Calculated properties

- Ba4SrAl9 in R3m, No. 160: PET-MAD-S 1.6 (machine-learned potential) volume per atom 27 Å3/atom
- ordered Mg0.5Zn0.5O(0 1 0) in Pmc21, No. 26, 22.4-Å-thick slab: r2SCAN ionization energy 5.2 eV
- ordered Cd0.25Zn0.75O in P3m1, No. 156: PBE calculated E_LUMO − E_HOMO 0.179 eV
- BaMoAs2O8 in C2/m, No. 12: PBEsol net magnetization 0.2 μB/atom
- calcite-type aluminum orthoborate, phosphorus atom occupying an oxygen lattice site (P(O)), with 16.7% phosphorus: r2SCAN calculated largest energy gap near the Fermi level 1.883 eV, calculated E_LUMO − E_HOMO 0.000 eV
- CoPt3Ni2 in P4/mmm, No. 123: PBEsol net magnetization 0.7 μB/atom
- ordered K0.5Na0.5H, (110)-oriented film, t_film ≈ 10 Å, surface ∥ parent {100}_cubic, outermost K → Rb: LDA vertical height h between the lowest and highest atoms 8.680 Å, first-neighbor distance from a substitutional site to the film's host atoms 2.605 Å
- Fe4Co(1 0 0) in C2/m, No. 12, 10.4-Å-thick slab: PBEsol (remark: doubtful) electron work function 4.7 eV
- tetragonal palladium(II) sulfide, selenium atom occupying a sulfur lattice site (Se(S)), 1 of 16 replaced: PBEsol substitution energy 0.3 eV
- Ca2FeO3Cl in P4/nmm, sheet, 2 layers: optB88-vdW mean density of states in a window of roughly ±0.2 eV centred on E_F 0.366 states/eV per atom, spin polarization ratio near the Fermi energy -70.95 %, largest atomic spin magnetic moment 3.460 Bohr magnetons
- LaSbTe(1 0 0) in P4/nmm, No. 129, 11.1-Å-thick slab: PBEsol electron work function 4.4 eV
- TaSnS2 in P63/mmc, No. 194: optB88-vdW (remark: doubtful) mean density of states in a window of roughly ±0.4 eV centred on E_F 0.272 states/eV per atom
- In2BAs3(1 0 0) in Imm2, No. 44, 5.9-Å-thick slab: PET-OMAD-S (machine-learned potential) E_surf 0.5 J/m²
- Ge3Si4 in R3m, No. 160: PBEsol unit cell dimension a 3.911 Å, lattice parameter c 67.00 Å
- CaH2O2, neutral missing oxygen atom (V(O)) in a sheet, calculated in a cell of 35 atoms: HSE06@PBE (remark: doubtful) EA 1.2 eV
- aluminum oxide in R-3, No. 148: HSE06@PBE calculated E_g^dir 7.762 eV; vs expt.: Al2O3 (α (sapphire), R-3c): band gap = 8.8 eV